When Ag3Cu3Sn2 in Pmm2, no. 25 is calculated with TPSS (remark: doubtful: it includes the strain energy of another functional's geometry), the formation energy from the elements is 0.0 eV per atom. We ran GFN1-xTB (tight binding) on ordered WS0.25Se1.75 in Pm, no. 6 (shear strain of +2.4% between the [010] and [001] directions) (remark: doubtful) and found that its conduction-band effective mass is 0.58 m₀. We ran GLLB-SC on ordered Sn0.3Si0.7 in Imm2, no. 44 and found that its hole effective mass (harmonic mean over directions) is 0.178 m₀. We ran B3LYP on TaNbN2 in Cm and found that its calculated energy gap is 1.5 eV.